Task: estimate the rev-vdW-DF2 result for CH2C(O)CHC(CH)O adsorbed on Mo(321) (remark: this method missed its lab check).
Answer: formation energy relative to CH4(g), H2O(g) and H2(g) 2.46 eV